First-principles data

1. Cd3Se2S [Cc, monoclinic]: HSE06 calculated band gap 1.7 eV
2. In2W3O12 [Pbcn]: HSE06 calculated band gap 6.2 eV